Computed values

With hybrid DFT (HSE06), we obtain for ZrAuCd₂ [P4/mmm] a computed band gap of 0.00 eV.
Calculations on L10 PtPd with DFT (r2SCAN) yield a volume of 15.1 Å³/atom.
With r²SCAN+rVV10, we obtain for ReAg₈ [I4/mmm] (lattice fixed to that of RePt₈) a density of states within about 0.2 eV of the Fermi level of 0.459 states/eV per atom, a spin polarisation near the Fermi level of -27.84 % and a largest spin moment on one atom of 2.065 μB.
Calculations on TaNbWCu [P4mm] with DFT (r2SCAN) yield a resistivity times mean free path, ρλ (in the basal plane) of 9.347 10⁻¹⁶ Ω m² and a resistivity times mean free path, ρλ (along c) of 8.233 10⁻¹⁶ Ω m².